DFT results

Calculations on Be6ZnCdO8 [Imm2] with HSE03 yield a theoretical Eg of 4.35 eV. Calculations on NdRh2Si2 [I4/mmm] with DFT (PBEsol) (remark: 4f levels left out) yield a theoretical Eg of 0.00 eV.